When Mo(CH₂CHCH₂)₄(g) + 2 H₂(g) → Mo(s) + 6 C₂H₄(g) is calculated with optB88-vdW//rev-vdW-DF2 (remark: this method missed its lab check, putting depositions too far uphill), the reaction energy without zero-point or thermal corrections is 0.66 eV, the Gibbs reaction energy at 200 °C, all gases at 1 bar each is -2.26 eV, the Gibbs reaction energy at 300 °C, all gases at 1 bar each is -2.88 eV and the Gibbs reaction energy at 400 °C, all gases at 1 bar each is -3.47 eV.
When the reaction 1/2 [RuCl4]2(g) + 2 [AlH(CH3)2]2(g) → Ru(s) + 4 Al(CH3)2Cl(g) + 2 H2(g) is calculated with RPBE//rev-vdW-DF2 (remark: this method missed its lab check, putting depositions too far uphill), the reaction energy without zero-point or thermal corrections is -5.14 eV, the Gibbs reaction energy at 200 °C, all gases at 1 bar each is -7.83 eV, the Gibbs reaction energy at 300 °C, all gases at 1 bar each is -8.35 eV and the Gibbs reaction energy at 400 °C, all gases at 1 bar each is -8.87 eV.
We ran RPBE//rev-vdW-DF2 on the reaction Rh(C2H4)2Cp(g) + 18 H2O(g) → Rh(s) + 9 CO2(g) + 49/2 H2(g) (remark: this method missed its lab check, putting depositions too far uphill) and found that its reaction energy without zero-point or thermal corrections is 6.81 eV, its Gibbs reaction energy at 200 °C, all gases at 1 bar each is -4.70 eV, its Gibbs reaction energy at 300 °C, all gases at 1 bar each is -6.21 eV and its Gibbs reaction energy at 400 °C, all gases at 1 bar each is -7.79 eV.